DFT results

1. O-precovered W(110) (θ = 0.5 ML, threefold hollows, 2×1 structure), (cyclopentadienyl)tris(dimethylamido)hafnium adsorbed, 1.13 nm² cell: transition-state theory on optB88-vdW//r²SCAN+rVV10 (remark: not checked against measurements; crowded by its periodic images) Arrhenius activation energy of molecular desorption (250 °C) 1.55 eV, log10 of the rate constant of molecular desorption in s⁻¹ (150 °C) 5.5, log10 of the rate constant of molecular desorption in s⁻¹ (250 °C) 9.0, log10 of the rate constant of molecular desorption in s⁻¹ (350 °C) 11.4, log10 of the rate constant of molecular desorption in s⁻¹ (450 °C) 13.1
2. clean (0001) surface of ruthenium, (benzene)(1,3-cyclohexadiene)ruthenium adsorbed on a full inhibitor layer of aniline (bound by aniline → C6H6N* + ½ H2; 1.9 per nm²), less one molecule per cell,, 1.57 nm² cell: transition-state theory on rev-vdW-DF2//r²SCAN+rVV10 (remark: not checked against measurements; with estimated vibrations) Arrhenius activation energy of molecular desorption (250 °C) 2.55 eV, log10 of the rate constant of molecular desorption in s⁻¹ (150 °C) -12.3, log10 of the rate constant of molecular desorption in s⁻¹ (250 °C) -6.4, log10 of the rate constant of molecular desorption in s⁻¹ (350 °C) -2.5
3. a-TiO2 (4.1 OH/nm²), MoCl5 adsorbed on a full inhibitor layer of aniline (bound by aniline + OH* → C6H6N* + H2O; 2.7 per nm²), 1.46 nm² cell: transition-state theory on rev-vdW-DF2//r²SCAN+rVV10 (remark: not checked against measurements; its electronic state is in doubt; one patch of a glass that a learned potential made; with estimated vibrations) Arrhenius activation energy of molecular desorption (400 °C) 1.08 eV, log10 of the rate constant of molecular desorption in s⁻¹ (250 °C) 8.2, log10 of the rate constant of molecular desorption in s⁻¹ (400 °C) 10.5, log10 of the rate constant of molecular desorption in s⁻¹ (550 °C) 12.0
4. methylated amorphous SiO2 (a model of SiOCH), with 2.8 Si-CH3 and 1.4 OH per nm², tricarbonyl(1,3-cyclohexadiene)ruthenium adsorbed on a full inhibitor layer of (dimethylamino)trimethylsilane (bound by SiMe3(NMe2) + H* → SiC3H9* + C2H7N; 0.7 per nm²), 1.45 nm² cell: transition-state theory on HSE06-D3(BJ)//r²SCAN+rVV10 (remark: not checked against measurements; one patch of a glass that a learned potential made; the slab may have a lower form; with estimated vibrations) Arrhenius activation energy of molecular desorption (250 °C) 0.58 eV, log10 of the rate constant of molecular desorption in s⁻¹ (150 °C) 11.1, log10 of the rate constant of molecular desorption in s⁻¹ (250 °C) 12.4